First-principles data

[GGA-PBEsol] CdHfTiO5 in Cmc21: median of the energy distribution of optical transitions = 6.793 eV
[sX-LDA] HgGa2Se2, (010) film, about 9 Å thick ({11-20} on the underlying hexagonal axes), with Te for the outermost Se: calculated E_gap = 0.8 eV
[r²SCAN] Rh₂MoO₆ (001) in P4₂/mnm, No. 136, slab thickness = 9.0 Å: surface energy = 1.6 J m⁻²
[r²SCAN] Li₂MgGeTe₄ in I4̄, No. 82, neutral vacancy on the Li sublattice (V_Li) (site 2 of 2), calculated in a cell of 32 atoms: average nearest-neighbor outward relaxation at the defect site = -0.118 Å, largest displacement of a host atom = 0.157 Å
[GGA-PBEsol] MoPd₈ (110) in I4/mmm, No. 139, slab thickness = 17.4 Å: surface energy = 1.8 J m⁻²
[SCAN+rVV10] La₂Pd₄ZnAl₃ in C222, No. 21: DOS within ~0.4 eV of EF = 0.648 states/eV per atom
[HSE] Hf₃Ru₂Ir (110) in P4/mmm, No. 123, slab thickness = 9.2 Å: calculated E_gap = 0.0 eV
[mBEEF] Zr₆N₆Te₂S in P3̄1m, No. 162 (remark: doubtful: it includes the strain energy of another functional's geometry): formation energy referenced to the P3̄m1 phases of Zr₂N₂Te and Zr₂N₂S = 39.07 meV per atom